Calculated properties

Formula, Case, Theory, Remark, Result
a-HfO2 with an OH site density of 6.7 sites/nm², "reaction Hf(NMe2)4 → HfC8H24N4(H)* (in which the surface's O-H bond parts, with what it took from the surface in brackets; Hf(NMe2)4 = tetrakis(dimethylamido)hafnium) at a full inhibitor layer of hexamethyldisilazane (bound by SiMe3(NHSiMe3) + H* → SiC3H9* + SiC3H11N; 2.5 per nm²), less one molecule per cell,, cell footprint 1.19 nm², gas pressure set to 10 Pa", transition-state theory on rev-vdW-DF2//r²SCAN+rVV10, not checked against measurements; one patch of a glass that a learned potential made; with estimated vibrations, "lg(k/s⁻¹) for the reaction starting from the adsorbed state, 250 °C 7.5"
a-SiO2 with an OH site density of 4.1 sites/nm², "reaction [C5H9O2]* + Hf(NMe2)4 → NMe2* + [C5H9O2]Hf(NMe2)3 (Hf(NMe2)4 = tetrakis(dimethylamido)hafnium) at a full inhibitor layer of pivalic acid (bound by tBuCOOH + OH* → C5H9O2* + H2O; 2.8 per nm²), less one molecule per cell,, cell footprint 1.45 nm², gas pressure set to 10 Pa", transition-state theory on ωB97M-V//r²SCAN+rVV10, not checked against measurements; an unconfirmed saddle; one patch of a glass that a learned potential made; the slab has a lower form; with estimated vibrations, "lg(k/s⁻¹) for the reaction starting from the adsorbed state, 250 °C -0.4"
bare W(110), "reaction [C4H10O3P]* + Mo(PhEt)2 → [C4H10O3P]Mo(PhEt)* + PhEt (Mo(PhEt)2 = bis(ethylbenzene)molybdenum) at a full inhibitor layer of butylphosphonic acid (bound by BuPO3H2 → PC4H10O3* + ½ H2; 5.4 per nm²), less one molecule per cell,, 1.48 nm² cell, gas at 10 Pa", transition-state theory on rev-vdW-DF2//r²SCAN+rVV10, "not checked against measurements; from a constrained structure, not a true saddle; the reference layer relaxed to a lower form; with estimated vibrations", "lg(k/s⁻¹) for the reaction starting from the adsorbed state, 250 °C -20.5"
"hydroxylated monoclinic ZrO2(-111), with 4.5 bridging OH per nm²", "reaction O-H* + HfCp2Me2 → O-Hf(C5H5)Me2* + CpH (HfCp2Me2 = bis(cyclopentadienyl)dimethylhafnium), 1.33 nm² cell, gas at 10 Pa", transition-state theory on rev-vdW-DF2//r²SCAN+rVV10, this method missed its lab check on sticking probabilities; a lower path may exist; includes a rearrangement of the surface; with estimated vibrations, "lg(k/s⁻¹) for the reaction starting from the adsorbed state, 250 °C 4.5"
bare Cu(111), "reaction [C2F3O2]* + HfCp(NMe2)3 → NMe2* + [C2F3O2]Hf(C5H5)(NMe2)2* (HfCp(NMe2)3 = (cyclopentadienyl)tris(dimethylamido)hafnium) at a full inhibitor layer of CF3COOH (bound by CF3COOH → C2O2F3* + ½ H2; 6.1 per nm²), less one molecule per cell,, 1.48 nm² cell, gas at 10 Pa", transition-state theory on optB88-vdW//r²SCAN+rVV10, "not checked against measurements; from a constrained structure, not a true saddle; the adsorbed precursor is ionized, so this holds only at about one per cell; with estimated vibrations", "lg(k/s⁻¹) for the reaction starting from the adsorbed state, 250 °C -3.6"
"TiN (100), bare", "reaction [C6H4N3]* + Ru(EtCp)2 → EtCp* + [C6H4N3]Ru(EtCp)* (Ru(EtCp)2 = bis(ethylcyclopentadienyl)ruthenium) at a full inhibitor layer of benzotriazole (bound by benzotriazole → C6H4N3* + ½ H2; 5.0 per nm²), less one molecule per cell,, cell footprint 1.78 nm², gas pressure set to 10 Pa", transition-state theory on rev-vdW-DF2//r²SCAN+rVV10, "not checked against measurements; from a constrained structure, not a true saddle; with estimated vibrations", "lg(k/s⁻¹) for the reaction starting from the adsorbed state, 250 °C -77.3"
"amorphous Si3N4, surface groups: 4.3 NH2/nm² + 4.3 NH/nm²", "reaction [C11H19O2]* + Hf(NMe2)4 → NMe2* + [C11H19O2]Hf(NMe2)3 (Hf(NMe2)4 = tetrakis(dimethylamido)hafnium) at a full inhibitor layer of 2,2,6,6-tetramethyl-3,5-heptanedione (enol) (bound by Hthd + NH2* → C11H19O2* + NH3; 1.7 per nm²), less one molecule per cell,, cell footprint 1.16 nm², gas pressure set to 10 Pa", transition-state theory on optB88-vdW//r²SCAN+rVV10, "not checked against measurements; from a constrained structure, not a true saddle; its edge-sharing tetrahedra may be unusually reactive; one patch of a glass that a learned potential made; other bonds change too; the reference layer relaxed to a lower form; the slab has a lower form; with estimated vibrations", "lg(k/s⁻¹) for the reaction starting from the adsorbed state, 250 °C -41.2"
amorphous Al2O3 with 7.2 OH per nm², "reaction Hf(MeCp)2Me2 → Hf(MeCp)2Me* + Me* (Hf(MeCp)2Me2 = dimethylbis(methylcyclopentadienyl)hafnium), 2.22 nm² cell, gas at 10 Pa", transition-state theory on HSE06-D3(BJ)//r²SCAN+rVV10, r2SCAN+rVV10 missed its lab check on sticking probabilities; a lower path may exist; includes a surface proton's move; one patch of a glass that a learned potential made; the slab has a lower form; with estimated vibrations, "lg(k/s⁻¹) for the reaction starting from the adsorbed state, 250 °C 0.6"
a-Ta2O5 with an OH site density of 4.7 sites/nm², "reaction O-H* + MoO2Cl2 → O-MoO2Cl* + HCl at a full inhibitor layer of ethanol (bound by EtOH + OH* → C2H5O* + H2O; 4.7 per nm²), less one molecule per cell,, cell footprint 1.27 nm², gas pressure set to 10 Pa", transition-state theory on ωB97M-V//r²SCAN+rVV10, "not checked against measurements; from a constrained structure, not a true saddle; one patch of a glass that a learned potential made; the products lie above the transition state; the slab has a lower form; with estimated vibrations", "lg(k/s⁻¹) for the reaction starting from the adsorbed state, 400 °C 9.0"
a-TiO2 with an OH site density of 4.1 sites/nm², "reaction O-[C4H12NSi]* + MoO2Cl2 → O-MoOCl2(O[C4H12NSi])* at a full inhibitor layer of bis(dimethylamino)dimethylsilane (bound by SiMe2(NMe2)2 + H* → SiC4H12N* + C2H7N; 2.0 per nm²), less one molecule per cell,, cell footprint 1.46 nm², gas pressure set to 10 Pa", transition-state theory on HSE06-D3(BJ)//r²SCAN+rVV10, not checked against measurements; one patch of a glass that a learned potential made; with estimated vibrations, "lg(k/s⁻¹) for the reaction starting from the adsorbed state, 400 °C 4.4"
clean (111) surface of platinum, "reaction MoCl5 → MoCl4* + Cl* at a full inhibitor layer of acetic acid (bound by AcOH → C2H3O2* + ½ H2; 7.2 per nm²), less one molecule per cell,, cell footprint 1.67 nm², gas pressure set to 10 Pa", transition-state theory on rev-vdW-DF2//r²SCAN+rVV10, "not checked against measurements; each molecule is taken to wait as the bound ion; the adsorbed precursor is ionized, so this holds only at about one per cell; the inhibitors move aside, over an unknown barrier; with estimated vibrations", "lg(k/s⁻¹) for the reaction starting from the adsorbed state, 400 °C -1.0"
bare Ru(0001), "reaction [C6H15O3Si]* + HfI4 → I* + [C6H15O3Si]HfI3* at a full inhibitor layer of trimethoxy(propyl)silane (bound by Si(nPr)(OMe)3 → SiC6H15O3* + ½ H2; 1.9 per nm²), 1.57 nm² cell, gas at 10 Pa", transition-state theory on optB88-vdW//r²SCAN+rVV10, "not checked against measurements; from a constrained structure, not a true saddle; the top may be a constrained point on the way into the layer; with estimated vibrations", "lg(k/s⁻¹) for the reaction starting from the adsorbed state, 250 °C 11.4"